Computed values

formula	theory	calculated band gap Eg [eV]	measured
B4 MgO	DFT-PBEsol	3.4	MgO (Fm-3m): band gap = 7.7 eV (approximate)